crystal; space group; system; functional; remark; substitution energy [eV]
γ-Ni2SiO4; -; platinum incorporated on the nickel sublattice, on 1 of 8 sublattice sites; BEEF-vdW; doubtful: it includes the strain energy of another functional's geometry; 3.32
orthorhombic TaPt2Ni; #59; titanium incorporated on the tantalum sublattice, on 1 of 8 sublattice sites; DFT-r2SCAN; -; -0.44
NbIrCuAl; F-43m; Sn substituting for Al, 1 in 8; BEEF-vdW; -; 1.49
hexagonal ScPdSn; #190; cadmium incorporated on the palladium sublattice (10-fold site), on 1 of 12 sublattice sites; PET-OMat-S (machine-learned potential); -; 1.69
Sc4InAlN6; Pmm2; Pb substituting for In, 1 in 4; r2SCAN+rVV10; -; 2.97
V2GaC; P63/mmc; F substituting for C, 1 in 8; PET-MAD-S 1.6 (machine-learned potential); -; -0.05
tetragonal YCoSi; #129; hafnium incorporated on the yttrium sublattice, on 1 of 8 sublattice sites; MACE-MPA-0 (machine-learned potential); -; 0.25
TiZrTaSe6; -; cobalt incorporated on the titanium sublattice in a sheet, on 1 of 4 sublattice sites; DFT (LDA); doubtful: it includes the strain energy of another functional's geometry; 3.34
monoclinic In4HgTe3; #13; arsenic incorporated on the tellurium sublattice (site 2 of 3), on 1 of 12 sublattice sites; DFT-PBEsol; -; 0.54
monoclinic Pb4Sn3S5Se2; #8; antimony incorporated on the tin sublattice (site 1 of 3), on 1 of 9 sublattice sites; DFT-HSE06; doubtful: it includes the strain energy of another functional's geometry; 0.97
Pd2Sn; Pnma; In substituting for Sn, 1 in 8; DFT-r2SCAN; -; -0.22
monoclinic Cu6Zn3Sn3S8Se4; #8; gallium incorporated on the zinc sublattice (site 1 of 3), on 1 of 6 sublattice sites; PET-OMat-S (machine-learned potential); -; 0.50
Sr3Cu2Zn2Sb4; P-3m1; Hg substituting for Zn, 1 in 6; r2SCAN+D3(BJ)-ATM; -; 0.45
chalcopyrite CuGaTe2; #122; antimony incorporated on the copper sublattice, on 1 of 8 sublattice sites; DFT-HSE06; doubtful; 3.96
trigonal WSi4C5; #156; germanium incorporated on the silicon sublattice (site 2 of 4), on 1 of 16 sublattice sites; mBEEF; doubtful: it includes the strain energy of another functional's geometry; 1.40
rhombohedral NaLi2InF6; #146; magnesium incorporated on the lithium sublattice (site 1 of 2), on 1 of 8 sublattice sites; PBEsol+D3(BJ); doubtful: it includes the strain energy of another functional's geometry; -0.10
LiAuP2; Cc; Cu substituting for Au, 1 in 10; PET-OMat-S+D3(BJ) (machine-learned potential); -; 0.62
Ga5As3Se3; Pmm2; Hg substituting for Ga (next to 3 As and 1 Se), 1 in 30; PBEsol+D3; doubtful: it includes the strain energy of another functional's geometry; 1.25
orthorhombic La2RhCo3As4; #21; bismuth incorporated on the arsenic sublattice (site 1 of 3), on 1 of 12 sublattice sites; DFT-PBEsol; -; 2.16
alpha-PbO2-type GeO2; -; selenium incorporated on the oxygen sublattice, on 1 of 16 sublattice sites; r2SCAN+D3(BJ)-ATM; -; 7.12
φ-Mn3Al10; -; nickel incorporated on the aluminum sublattice (12-fold site), on 1 of 20 sublattice sites; DFT-HSE06; doubtful; -0.61
GeS2; Fdd2; In substituting for Ge (site 1 of 2), 1 in 12; DFT (LDA); doubtful: it includes the strain energy of another functional's geometry; 0.49
orthorhombic Ag2HgGeS2Te2; #42; antimony incorporated on the tellurium sublattice, on 1 of 8 sublattice sites; DFT-HSE06; -; 0.94
MgCdZn2S4; P3m1; In substituting for Cd, 1 in 4; DFT-PBEsol; -; 1.11